Relaxed structures from a DFT study of these cases:
- RuO4 adsorbed on a full inhibitor layer of 1-hexyne (bound by BuCCH → C6H9* + ½ H2; 6.3 per nm²) on bare Ru(0001)
- the reaction [C6H8]H* + RuO4 → [C6H8]ORuO2(OH)* at a full inhibitor layer of 1-hexyne (bound by BuCCH → C6H9* + ½ H2; 6.3 per nm²) on bare Ru(0001)
- the reaction RuO4 → RuO3* + O* at a full inhibitor layer of 1-hexyne (bound by BuCCH → C6H9* + ½ H2; 6.3 per nm²) on bare Ru(0001)
- RuO4 adsorbed on a full inhibitor layer of 1-hexyne (bound by BuCCH → C6H9* + ½ H2; 6.3 per nm²), less one molecule per cell, on bare Ru(0001)
- the reaction [C6H9]* + RuO4 → [C6H9]O2RuO2* at a full inhibitor layer of 1-hexyne (bound by BuCCH → C6H9* + ½ H2; 6.3 per nm²), less one molecule per cell, on bare Ru(0001)
- the reaction RuO4 → RuO4* (between the inhibitors) at a full inhibitor layer of 1-hexyne (bound by BuCCH → C6H9* + ½ H2; 6.3 per nm²), less one molecule per cell, on bare Ru(0001)
- the reaction RuO4 → RuO3* + O* at a full inhibitor layer of 1-hexyne (bound by BuCCH → C6H9* + ½ H2; 6.3 per nm²), less one molecule per cell, on bare Ru(0001)

They can include metastable forms and reference structures, such as a clean host or a free molecule. Learned potentials proposed many of the starting structures, and made any amorphous part.

A slab (C60H90O4Ru101), relaxed in r2SCAN+rVV10 with the first 50 atoms held:
255
Lattice="13.485 0 0 -6.7425 11.6784 0 0 0 30" pbc="T T F"
Ru 0 1.557 6
Ru 2.697 1.557 6
Ru 5.394 1.557 6
Ru 8.091 1.557 6
Ru 10.788 1.557 6
Ru -1.349 3.893 6
Ru 1.348 3.893 6
Ru 4.045 3.893 6
Ru 6.742 3.893 6
Ru 9.439 3.893 6
Ru -2.697 6.229 6
Ru 0 6.229 6
Ru 2.697 6.229 6
Ru 5.394 6.229 6
Ru 8.091 6.229 6
Ru -4.046 8.564 6
Ru -1.349 8.564 6
Ru 1.348 8.564 6
Ru 4.045 8.564 6
Ru 6.742 8.564 6
Ru -5.394 10.9 6
Ru -2.697 10.9 6
Ru 0 10.9 6
Ru 2.697 10.9 6
Ru 5.394 10.9 6
Ru 1.348 0.779 8.126
Ru 4.045 0.779 8.126
Ru 6.742 0.779 8.126
Ru 9.439 0.779 8.126
Ru 12.136 0.779 8.126
Ru 0 3.114 8.126
Ru 2.697 3.114 8.126
Ru 5.394 3.114 8.126
Ru 8.091 3.114 8.126
Ru 10.788 3.114 8.126
Ru -1.349 5.45 8.126
Ru 1.348 5.45 8.126
Ru 4.045 5.45 8.126
Ru 6.742 5.45 8.126
Ru 9.439 5.45 8.126
Ru -2.697 7.786 8.126
Ru 0 7.786 8.126
Ru 2.697 7.786 8.126
Ru 5.394 7.786 8.126
Ru 8.091 7.786 8.126
Ru -4.046 10.121 8.126
Ru -1.349 10.121 8.126
Ru 1.348 10.121 8.126
Ru 4.045 10.121 8.126
Ru 6.742 10.121 8.126
Ru 5.404 1.55 10.223
Ru 8.085 1.547 10.224
Ru 2.702 1.561 10.221
Ru 10.788 1.556 10.218
Ru -1.338 3.887 10.219
Ru 1.342 3.882 10.225
Ru 4.045 3.895 10.22
Ru 9.445 3.898 10.212
Ru -2.695 6.233 10.212
Ru 2.703 6.232 10.221
Ru 5.403 6.22 10.222
Ru 8.083 6.22 10.22
Ru -4.04 8.569 10.212
Ru -1.335 8.559 10.219
Ru 1.344 8.556 10.227
Ru 4.045 8.568 10.222
Ru -5.403 10.892 10.221
Ru -2.694 10.905 10.216
Ru 2.703 10.902 10.224
Ru 5.404 10.892 10.229
Ru -0.002 1.586 10.273
Ru 6.741 3.924 10.267
Ru 0.006 6.259 10.268
Ru 6.744 8.596 10.269
Ru 0.007 10.931 10.273
Ru 4.072 0.718 12.321
Ru 9.415 0.722 12.32
Ru 1.384 0.772 12.332
Ru 12.099 0.767 12.346
Ru 2.677 3.051 12.328
Ru 5.361 3.104 12.336
Ru 8.129 3.12 12.321
Ru 10.813 3.057 12.305
Ru -1.381 5.45 12.326
Ru 1.387 5.438 12.331
Ru 4.071 5.387 12.323
Ru 9.421 5.396 12.308
Ru -2.666 7.732 12.306
Ru 2.677 7.724 12.328
Ru 5.364 7.772 12.333
Ru 8.131 7.787 12.324
Ru -4.064 10.066 12.306
Ru -1.377 10.118 12.33
Ru 1.39 10.113 12.343
Ru 4.075 10.057 12.332
Ru 6.746 0.669 12.603
Ru -0.009 3.003 12.591
Ru 6.748 5.341 12.589
Ru 0.005 7.677 12.594
Ru 6.75 10.011 12.597
C 5.231 1.79 13.738
C 8.257 1.827 13.721
C -1.516 4.141 13.72
C 1.504 4.124 13.732
C 5.237 6.458 13.735
C 8.259 6.481 13.717
C -1.506 8.81 13.727
C 1.518 8.804 13.75
C -5.223 11.142 13.729
C 5.239 11.129 13.753
C 8.318 5.212 14.148
C 5.176 0.524 14.173
C 8.295 0.566 14.171
C -1.592 2.876 14.157
C 1.528 2.853 14.161
C 5.193 5.188 14.164
C -1.569 7.542 14.154
C 1.551 7.53 14.167
C -5.141 9.874 14.155
C 5.206 9.859 14.18
H 2.344 1.323 15.348
H 4.366 3.649 15.335
H 2.371 5.965 15.305
H 4.448 8.262 15.319
H 10.591 1.873 15.445
C 1.599 2.116 15.449
H 9.597 4.184 15.438
C 5.111 4.441 15.446
C 8.559 4.538 15.45
H -2.847 6.495 15.427
C -1.805 6.839 15.441
C 1.64 6.766 15.438
H -3.863 8.771 15.387
C -4.884 9.168 15.437
H -2.464 10.716 15.371
H 12.217 1.287 15.534
C 11.634 2.21 15.462
H 7.959 3.627 15.516
H -1.217 5.918 15.472
H 7.97 8.276 15.501
C 5.148 9.089 15.453
H 2.873 11.305 15.461
C -1.682 11.475 15.467
C 1.817 11.596 15.482
H 0.656 1.579 15.59
H 6.054 3.903 15.589
H 0.691 6.242 15.588
H 6.117 8.602 15.596
H 1.267 10.654 15.559
H -0.762 10.903 15.626
H 3.761 1.057 16.642
H 5.42 1.578 16.646
H 8.823 1.764 16.56
H 1.318 3.908 16.634
H -2.196 4.023 16.576
H 8.932 6.339 16.577
H -4.364 10.886 16.636
C 4.786 0.686 16.682
C 8.297 0.813 16.694
H 7.237 1.066 16.744
C 1.893 2.977 16.678
C -1.615 3.101 16.68
H 2.943 3.276 16.673
H -0.57 3.416 16.712
C 4.809 5.285 16.684
C 8.327 5.431 16.667
H 3.762 5.591 16.67
H 7.289 5.77 16.682
H 5.391 6.213 16.665
C 1.974 7.587 16.683
C -1.556 7.676 16.693
H 3.027 7.873 16.661
H -0.515 8.004 16.724
H 1.407 8.525 16.688
H -2.149 8.595 16.651
C 4.785 9.89 16.704
C -5.047 10.031 16.686
H 3.713 10.09 16.7
H 7.428 10.454 16.715
H 5.285 10.866 16.69
H 10.415 2.149 17.91
H 4.554 3.557 17.934
H 9.722 4.409 17.92
H 2.213 5.842 17.916
H -1.351 5.928 17.92
H -2.96 6.587 17.873
C 1.676 6.795 17.95
C -1.908 6.872 17.939
H 8.079 8.325 17.943
H -3.747 8.84 17.903
C -4.771 9.218 17.945
H 3.088 11.677 17.938
C 8.751 0.157 17.993
H 2.117 1.272 17.969
H 11.987 1.412 18.003
H 0.517 1.946 17.956
C 1.574 2.223 17.964
C 11.478 2.383 17.964
H 8.112 3.755 17.988
H 6.161 4.215 17.951
C 5.107 4.502 17.957
C 8.67 4.697 17.956
H 0.617 6.528 17.954
H 4.656 8.16 17.967
H 6.217 8.931 17.976
C 5.145 9.14 17.98
H -2.352 10.707 17.997
H -0.696 11.24 18.012
C -1.726 11.607 17.984
H 1.56 10.838 18.08
C 4.741 0.762 19.228
C 8.429 0.962 19.244
H 5.306 1.697 19.208
H 8.835 1.974 19.187
C 1.894 3.009 19.227
C -1.726 3.159 19.243
H 1.405 3.986 19.218
C 4.784 5.249 19.243
C 8.402 5.496 19.223
C 2.023 7.546 19.224
H 1.566 8.539 19.217
C -4.973 9.997 19.236
H 3.687 1.025 19.309
H 2.965 3.183 19.328
H -0.667 3.397 19.342
H -2.273 4.104 19.272
H 7.361 5.816 19.276
H 5.254 6.236 19.256
H 9.021 6.395 19.272
C -1.654 7.588 19.256
H 3.098 7.682 19.335
H -2.218 8.52 19.329
C 4.769 9.883 19.255
H -5.984 10.405 19.299
H -4.275 10.834 19.304
H 5.208 10.885 19.27
H 7.354 1.042 19.397
H 3.712 5.4 19.364
H -0.603 7.852 19.374
H 3.689 9.996 19.355
H 5.023 0.22 20.132
H 8.853 0.485 20.129
H 1.562 2.478 20.121
H 11.464 2.582 20.122
H 5.14 4.702 20.118
H 8.612 4.903 20.115
H -1.933 6.962 20.106
H 1.662 7.024 20.113
H -4.813 9.364 20.111
H 5.122 9.354 20.142
O 0.009 10.151 20.197
Ru 0.527 9.8 21.785
O 2.21 10.019 21.874
O 0.131 8.189 22.145
O -0.254 10.846 22.866

A slab (C60H90O4Ru101), relaxed in r2SCAN+rVV10 with the first 50 atoms held:
255
Lattice="13.485 0 0 -6.7425 11.6784 0 0 0 30" pbc="T T F"
Ru 0 1.557 6
Ru 2.697 1.557 6
Ru 5.394 1.557 6
Ru 8.091 1.557 6
Ru 10.788 1.557 6
Ru -1.349 3.893 6
Ru 1.348 3.893 6
Ru 4.045 3.893 6
Ru 6.742 3.893 6
Ru 9.439 3.893 6
Ru -2.697 6.229 6
Ru 0 6.229 6
Ru 2.697 6.229 6
Ru 5.394 6.229 6
Ru 8.091 6.229 6
Ru -4.046 8.564 6
Ru -1.349 8.564 6
Ru 1.348 8.564 6
Ru 4.045 8.564 6
Ru 6.742 8.564 6
Ru -5.394 10.9 6
Ru -2.697 10.9 6
Ru 0 10.9 6
Ru 2.697 10.9 6
Ru 5.394 10.9 6
Ru 1.348 0.779 8.126
Ru 4.045 0.779 8.126
Ru 6.742 0.779 8.126
Ru 9.439 0.779 8.126
Ru 12.136 0.779 8.126
Ru 0 3.114 8.126
Ru 2.697 3.114 8.126
Ru 5.394 3.114 8.126
Ru 8.091 3.114 8.126
Ru 10.788 3.114 8.126
Ru -1.349 5.45 8.126
Ru 1.348 5.45 8.126
Ru 4.045 5.45 8.126
Ru 6.742 5.45 8.126
Ru 9.439 5.45 8.126
Ru -2.697 7.786 8.126
Ru 0 7.786 8.126
Ru 2.697 7.786 8.126
Ru 5.394 7.786 8.126
Ru 8.091 7.786 8.126
Ru -4.046 10.121 8.126
Ru -1.349 10.121 8.126
Ru 1.348 10.121 8.126
Ru 4.045 10.121 8.126
Ru 6.742 10.121 8.126
Ru 8.084 1.548 10.223
Ru 2.702 1.563 10.221
Ru 5.405 1.551 10.223
Ru 10.789 1.558 10.219
Ru -1.337 3.888 10.219
Ru 1.342 3.884 10.226
Ru 4.045 3.896 10.222
Ru 9.445 3.9 10.212
Ru -2.696 6.234 10.213
Ru 2.703 6.234 10.222
Ru 5.404 6.222 10.224
Ru 8.083 6.222 10.22
Ru -4.04 8.571 10.212
Ru -1.335 8.56 10.219
Ru 1.344 8.557 10.228
Ru 4.045 8.568 10.223
Ru -5.402 10.893 10.221
Ru -2.694 10.906 10.216
Ru 2.704 10.904 10.223
Ru 5.404 10.893 10.229
Ru -0.001 1.588 10.273
Ru 6.741 3.925 10.267
Ru 0.006 6.261 10.269
Ru 6.743 8.596 10.269
Ru 0.007 10.932 10.273
Ru 4.072 0.72 12.321
Ru 9.415 0.725 12.32
Ru 1.385 0.773 12.33
Ru 12.1 0.767 12.347
Ru 2.676 3.053 12.329
Ru 5.362 3.105 12.337
Ru 8.13 3.12 12.32
Ru 10.814 3.059 12.306
Ru 1.387 5.44 12.333
Ru 4.072 5.389 12.324
Ru 9.42 5.397 12.309
Ru -1.38 5.451 12.326
Ru -2.667 7.733 12.304
Ru 2.677 7.726 12.33
Ru 5.363 7.775 12.336
Ru 8.132 7.788 12.323
Ru -4.064 10.067 12.307
Ru -1.377 10.12 12.33
Ru 1.392 10.115 12.343
Ru 4.074 10.06 12.332
Ru 6.747 0.67 12.605
Ru -0.006 3.005 12.594
Ru 6.75 5.343 12.592
Ru 0.005 7.679 12.595
Ru 6.75 10.013 12.598
C 5.231 1.792 13.74
C 8.258 1.829 13.722
C -1.516 4.142 13.72
C 1.506 4.129 13.735
C 5.237 6.458 13.736
C 8.26 6.487 13.719
C -1.508 8.811 13.724
C -5.223 11.146 13.73
C 1.518 8.808 13.752
C 5.238 11.127 13.753
C -1.571 7.54 14.146
C 5.179 0.525 14.174
C 8.3 0.568 14.172
C -1.587 2.877 14.157
C 1.535 2.859 14.163
C 5.196 5.189 14.165
C 8.321 5.219 14.151
C 1.551 7.536 14.173
C -5.145 9.877 14.155
C 5.203 9.856 14.179
H 2.355 1.327 15.345
H 4.369 3.647 15.332
H 2.37 5.974 15.315
H 4.433 8.263 15.317
C 1.609 2.118 15.45
H 9.6 4.194 15.443
C 5.114 4.439 15.446
H -2.852 6.496 15.421
C -1.811 6.843 15.435
C 1.637 6.774 15.446
H -3.875 8.772 15.393
C -4.894 9.173 15.44
H -2.463 10.716 15.367
H 12.223 1.291 15.538
H 10.597 1.88 15.451
C 11.641 2.214 15.464
H 7.963 3.635 15.521
C 8.562 4.547 15.454
H -1.219 5.925 15.477
H 7.957 8.285 15.504
C 5.137 9.087 15.453
H 2.884 11.316 15.462
C -1.677 11.471 15.465
C 1.827 11.603 15.484
H 0.667 1.579 15.59
H 6.057 3.902 15.587
H 0.689 6.247 15.591
H 6.104 8.595 15.597
H 1.281 10.659 15.567
H -0.76 10.893 15.616
H 8.831 1.776 16.553
H 1.331 3.906 16.641
H -2.18 4.034 16.57
H 8.925 6.354 16.574
H -2.156 8.618 16.614
H -4.376 10.898 16.629
C 4.799 0.673 16.687
C 8.307 0.824 16.693
H 3.775 1.05 16.653
H 7.247 1.076 16.741
H 5.437 1.562 16.658
C 1.904 2.974 16.681
C -1.603 3.11 16.678
H 2.955 3.272 16.678
H -0.557 3.421 16.706
C 4.81 5.279 16.686
C 8.329 5.441 16.669
H 3.761 5.579 16.677
H 7.288 5.77 16.689
H 5.387 6.21 16.668
C 1.964 7.591 16.696
C -1.566 7.698 16.674
H 3.018 7.874 16.682
H -0.524 8.023 16.702
H 1.4 8.53 16.702
C 4.775 9.887 16.704
C -5.056 10.041 16.685
H 3.703 10.084 16.704
H 7.418 10.462 16.715
H 5.273 10.864 16.691
H 10.424 2.175 17.917
H 4.572 3.546 17.933
H 9.743 4.445 17.919
H 2.191 5.836 17.915
H -1.376 5.972 17.935
H -2.977 6.653 17.889
C -1.921 6.924 17.936
H -3.749 8.863 17.901
C -4.774 9.236 17.948
H 9.838 0.021 17.95
C 8.758 0.18 17.999
H 2.122 1.262 17.964
H 11.993 1.428 18.01
H 0.526 1.945 17.959
C 1.585 2.216 17.965
C 11.489 2.402 17.967
H 8.144 3.762 17.992
H 6.174 4.218 17.951
C 5.116 4.495 17.958
C 8.686 4.714 17.958
H 0.599 6.529 17.957
C 1.66 6.792 17.958
H 4.658 8.153 17.964
H 8.08 8.339 17.951
H 6.213 8.935 17.976
C 5.14 9.136 17.978
H -2.352 10.688 17.986
H -0.689 11.208 18.011
C -1.718 11.582 17.983
H 1.567 10.862 18.095
C 4.748 0.728 19.231
C 8.428 0.997 19.239
H 5.329 1.654 19.23
H 8.863 1.998 19.191
C 1.912 2.994 19.231
C -1.705 3.185 19.239
H 1.429 3.974 19.229
C 4.786 5.239 19.243
C 8.409 5.508 19.227
C 2.008 7.52 19.246
C -1.639 7.674 19.227
C -4.972 10.018 19.237
H 3.698 1.008 19.302
H 2.984 3.161 19.33
H -0.644 3.419 19.331
H -2.248 4.132 19.264
H 7.36 5.796 19.291
H 5.254 6.227 19.26
H 9.002 6.424 19.268
H 3.085 7.658 19.348
H -0.587 7.95 19.298
H 1.547 8.51 19.279
H -2.217 8.599 19.296
C 4.758 9.874 19.254
H 3.676 9.979 19.348
H -5.989 10.409 19.311
H -4.287 10.865 19.293
H 5.19 10.879 19.27
H 7.352 1.107 19.364
H 3.713 5.388 19.356
H 5 0.172 20.134
H 8.806 0.51 20.139
H 1.579 2.46 20.123
H 11.487 2.616 20.123
H 5.137 4.691 20.119
H 8.647 4.922 20.117
H 1.661 6.969 20.123
H -1.88 7.071 20.104
H 5.117 9.346 20.139
H -4.785 9.396 20.114
O 0.326 10.22 20.444
O -2.045 9.879 21.831
Ru -0.359 9.676 21.909
O 0.02 8.034 22.121
O 0.269 10.586 23.194

A slab (C60H90Ru100), relaxed in r2SCAN+rVV10 with the first 50 atoms held:
250
Lattice="13.485 0 0 -6.7425 11.6784 0 0 0 27.5" pbc="T T F"
Ru 0 1.557 6
Ru 2.697 1.557 6
Ru 5.394 1.557 6
Ru 8.091 1.557 6
Ru 10.788 1.557 6
Ru -1.349 3.893 6
Ru 1.348 3.893 6
Ru 4.045 3.893 6
Ru 6.742 3.893 6
Ru 9.439 3.893 6
Ru -2.697 6.229 6
Ru 0 6.229 6
Ru 2.697 6.229 6
Ru 5.394 6.229 6
Ru 8.091 6.229 6
Ru -4.046 8.564 6
Ru -1.349 8.564 6
Ru 1.348 8.564 6
Ru 4.045 8.564 6
Ru 6.742 8.564 6
Ru -5.394 10.9 6
Ru -2.697 10.9 6
Ru 0 10.9 6
Ru 2.697 10.9 6
Ru 5.394 10.9 6
Ru 1.348 0.779 8.126
Ru 4.045 0.779 8.126
Ru 6.742 0.779 8.126
Ru 9.439 0.779 8.126
Ru 12.136 0.779 8.126
Ru 0 3.114 8.126
Ru 2.697 3.114 8.126
Ru 5.394 3.114 8.126
Ru 8.091 3.114 8.126
Ru 10.788 3.114 8.126
Ru -1.349 5.45 8.126
Ru 1.348 5.45 8.126
Ru 4.045 5.45 8.126
Ru 6.742 5.45 8.126
Ru 9.439 5.45 8.126
Ru -2.697 7.786 8.126
Ru 0 7.786 8.126
Ru 2.697 7.786 8.126
Ru 5.394 7.786 8.126
Ru 8.091 7.786 8.126
Ru -4.046 10.121 8.126
Ru -1.349 10.121 8.126
Ru 1.348 10.121 8.126
Ru 4.045 10.121 8.126
Ru 6.742 10.121 8.126
Ru 5.405 1.549 10.221
Ru 8.085 1.548 10.224
Ru 2.702 1.558 10.218
Ru 10.79 1.561 10.221
Ru -1.338 3.884 10.224
Ru 1.342 3.884 10.221
Ru 4.045 3.897 10.211
Ru 9.446 3.896 10.222
Ru -2.697 6.231 10.221
Ru 2.701 6.234 10.213
Ru 5.406 6.222 10.218
Ru 8.086 6.219 10.225
Ru -4.039 8.568 10.223
Ru -1.339 8.557 10.226
Ru 1.34 8.556 10.22
Ru 4.046 8.568 10.212
Ru -5.399 10.89 10.229
Ru -2.697 10.901 10.222
Ru 2.7 10.906 10.215
Ru 5.407 10.894 10.218
Ru 0.008 1.586 10.274
Ru 6.75 3.924 10.268
Ru 0.001 6.259 10.27
Ru 6.749 8.595 10.269
Ru -0.001 10.931 10.274
Ru 4.078 0.723 12.314
Ru 9.42 0.718 12.324
Ru 1.393 0.765 12.345
Ru 12.109 0.77 12.332
Ru 2.679 3.057 12.31
Ru 5.363 3.117 12.321
Ru 8.132 3.103 12.336
Ru 10.817 3.051 12.326
Ru -1.379 5.437 12.335
Ru 1.389 5.448 12.327
Ru 4.072 5.395 12.304
Ru 9.422 5.386 12.328
Ru -2.669 7.723 12.327
Ru 2.675 7.73 12.309
Ru 5.361 7.784 12.325
Ru 8.13 7.773 12.335
Ru -4.065 10.057 12.335
Ru -1.384 10.112 12.342
Ru 1.386 10.117 12.329
Ru 4.071 10.065 12.302
Ru 6.745 0.668 12.606
Ru 0.013 3.002 12.597
Ru 6.741 5.341 12.592
Ru 0.002 7.676 12.598
Ru 6.74 10.011 12.596
C 5.231 1.825 13.723
C 8.26 1.794 13.742
C -1.503 4.126 13.738
C 1.522 4.143 13.724
C 5.229 6.479 13.721
C 8.252 6.458 13.737
C 1.513 8.811 13.726
C 5.228 11.139 13.729
C -1.513 8.805 13.751
C -5.234 11.126 13.752
C 5.162 5.208 14.145
C 1.573 7.537 14.145
C 5.148 9.865 14.143
C 8.309 0.521 14.165
C 5.186 0.559 14.161
C -1.534 2.852 14.158
C 1.587 2.871 14.152
C 8.29 5.183 14.157
C -1.549 7.529 14.164
C -5.206 9.848 14.165
H 11.121 1.325 15.339
H 9.108 3.644 15.334
H -2.371 5.976 15.321
H -4.441 8.257 15.311
H 2.889 1.87 15.442
C 11.872 2.112 15.445
H 3.879 4.178 15.432
C 8.367 4.439 15.443
C 4.916 4.533 15.447
H 2.848 6.498 15.434
C -1.638 6.777 15.445
C 1.809 6.848 15.442
H 3.874 8.761 15.38
C -5.148 9.08 15.441
C 4.894 9.161 15.427
H 2.472 10.717 15.359
H -2.886 11.298 15.442
H 1.262 1.282 15.529
C 1.845 2.205 15.458
H 5.518 3.623 15.514
H 1.213 5.932 15.488
H 5.527 8.272 15.494
H -1.281 10.644 15.546
C 1.681 11.467 15.457
C -1.831 11.587 15.468
H -0.675 1.568 15.589
H 7.422 3.906 15.587
H -0.691 6.252 15.601
H 7.372 8.586 15.583
H 0.766 10.883 15.604
H 4.641 1.745 16.565
H -1.325 3.897 16.638
H 2.183 4.019 16.573
H 4.544 6.333 16.577
H 2.159 8.631 16.603
H 4.375 10.886 16.614
C 8.682 0.665 16.683
C 5.171 0.795 16.687
H 9.704 1.046 16.655
H 6.23 1.053 16.736
H 8.04 1.552 16.658
C 11.578 2.97 16.676
C 1.605 3.096 16.675
H 10.531 3.279 16.667
H 0.559 3.408 16.703
C 8.672 5.285 16.679
C 5.145 5.423 16.667
H 9.721 5.584 16.667
H 6.184 5.759 16.687
H 8.095 6.215 16.655
C -1.97 7.613 16.681
C 1.561 7.717 16.672
H -3.023 7.896 16.66
H 0.521 8.051 16.684
H -1.407 8.553 16.667
C -4.793 9.886 16.69
C 5.055 10.03 16.671
H -3.722 10.089 16.69
H 6.065 10.452 16.699
H -5.296 10.861 16.672
H 3.054 2.15 17.923
H 8.911 3.558 17.935
H 3.738 4.416 17.918
H -2.199 5.889 17.942
H 2.95 6.671 17.915
H 5.403 8.327 17.937
H 3.75 8.853 17.889
C 4.775 9.225 17.933
H -3.098 11.655 17.937
C 4.725 0.12 17.978
H 11.344 1.258 17.955
H 1.479 1.413 18.006
H -0.542 1.933 17.962
C 11.885 2.21 17.961
C 1.989 2.384 17.965
H 5.34 3.741 17.986
H 7.31 4.234 17.954
C 8.368 4.508 17.956
C 4.794 4.69 17.954
H 1.339 6.017 17.965
H -0.605 6.578 17.964
C -1.664 6.844 17.96
C 1.897 6.961 17.951
H -4.659 8.162 17.963
H 7.259 8.917 17.955
C -5.157 9.137 17.966
H 2.349 10.671 17.966
H -1.585 10.79 18.024
H 0.684 11.185 17.981
C 1.712 11.562 17.972
C 8.719 0.692 19.234
C 5.079 0.884 19.246
H 8.158 1.631 19.225
C 11.552 2.986 19.227
C 1.693 3.169 19.236
H -1.454 3.969 19.223
C 8.701 5.26 19.237
C 5.071 5.483 19.224
H 8.232 6.247 19.248
C -2.01 7.6 19.234
C 1.625 7.739 19.231
H -1.556 8.595 19.235
C -4.802 9.889 19.242
C 4.979 10.008 19.221
H -5.247 10.889 19.245
H 6.156 1.02 19.341
H 9.772 0.954 19.327
H 4.621 1.876 19.256
H 10.479 3.15 19.323
H 0.635 3.42 19.309
H 2.251 4.107 19.268
H 9.775 5.409 19.346
H 6.115 5.791 19.276
H 4.463 6.39 19.273
H -3.086 7.734 19.338
H 0.585 8.063 19.282
H 2.246 8.636 19.296
H -3.723 10.013 19.345
H 5.993 10.407 19.283
H 4.29 10.852 19.279
H 8.434 0.139 20.132
H 4.731 0.353 20.135
H 11.888 2.455 20.121
H 1.961 2.595 20.125
H 8.352 4.716 20.118
H 4.853 4.892 20.117
H -1.654 7.072 20.122
H 1.829 7.132 20.115
H -5.164 9.362 20.128
H 4.811 9.382 20.101
